DFT results

crystal; symmetry; case; theory; remark; result
Sr2FeGa3; P63/mmc; Al substituting for Fe, 1 in 6; DFT-r2SCAN; not the ground state; "density of states within about 0.4 eV of the Fermi level 0.470 states/eV per atom; spin polarisation near the Fermi level -18.72 %; net spin moment of the cell 13.12 μB; largest spin moment on one atom 3.050 μB"
BaSrCoWO6; No. 216; neutral strontium vacancy defect (Vac_Sr), 40-atom simulation cell; DFT-r2SCAN; "not the ground state; doubtful: the run may have ended in a false, metastable or unconverged electronic or spin state"; "density of states within about 0.4 eV of the Fermi level 0.235 states/eV per atom; spin polarisation near the Fermi level -91.05 %"
Mg2PdAu4Zn; No. 123; indium on the gold site (In_Au), 1 of 16 replaced; DFT-PBEsol; doubtful; density of states within about 0.4 eV of the Fermi level 0.290 states/eV per atom
ordered InAs0.5Sb0.5; No. 129; -; DFT-HSE06; -; density of states within about 0.4 eV of the Fermi level 0.319 states/eV per atom
In5GaP2Sb4; P1; -; HSE03; -; density of states within about 0.4 eV of the Fermi level 0.041 states/eV per atom
TiSbTe; No. 12; neutral titanium antisite on the tellurium site (Ti_Te), 30-atom simulation cell; DFT-r2SCAN; doubtful: the average over energy may be far from the value at the Fermi level itself, and can even change the other way; density of states within about 0.4 eV of the Fermi level 0.429 states/eV per atom
Mo3VS6Se2; No. 156; -; LDA (VWN); -; "density of states within about 0.4 eV of the Fermi level 0.228 states/eV per atom; spin polarisation near the Fermi level -8.29 %; largest spin moment on one atom 0.488 μB"
Ca2LaIn9; No. 123; cadmium on the indium site (Cd_In) (site 4 of 4), 1 of 18 replaced; vdW-DF-C09; -; density of states within about 0.4 eV of the Fermi level 0.500 states/eV per atom
Ti3NbGe8; No. 21; tungsten on the titanium site (W_Ti) (site 2 of 2), 1 of 6 replaced; DFT-HSE06; -; density of states within about 0.4 eV of the Fermi level 0.309 states/eV per atom
Pt2NiCu5; No. 55; neutral platinum antisite on the nickel site (Pt_Ni), 32-atom simulation cell; DFT-PBEsol; -; density of states within about 0.4 eV of the Fermi level 0.743 states/eV per atom
SrCuGe; No. 129; -; DFT-HSE06; -; density of states within about 0.4 eV of the Fermi level 0.401 states/eV per atom
YNi2SiP; No. 107; neutral silicon vacancy defect (Vac_Si), 25-atom simulation cell; DFT-r2SCAN; -; density of states within about 0.4 eV of the Fermi level 0.542 states/eV per atom
MgPtIn4; I4/mcm; -; SCAN+rVV10; -; density of states within about 0.4 eV of the Fermi level 0.363 states/eV per atom
Pt4AuCu; No. 123; -; MS-B86bl; -; density of states within about 0.4 eV of the Fermi level 1.105 states/eV per atom
MgScIrPt; No. 99; -; DFT-r2SCAN; -; density of states within about 0.4 eV of the Fermi level 0.234 states/eV per atom
Fe3Pt6MnNi2; No. 12; -; r2SCAN+rVV10; not the ground state; "density of states within about 0.4 eV of the Fermi level 0.643 states/eV per atom; spin polarisation near the Fermi level -57.64 %; largest spin moment on one atom 4.020 μB"